Simulation summary

Calculations on O vacancy in the vicinity of the a-InGaZnO4/a-SiO2 interface (2.2 Å into the amorphous InGaZnO4 from interface 2, at a site bonded to 1 Ga + 2 Zn) with HSE06 (remark: one site in one model) yield a net spin moment (charge state 0) of 0.00 μB and a shortest distance across the vacancy, Zn-Zn (charge state 0) of 2.59 Å.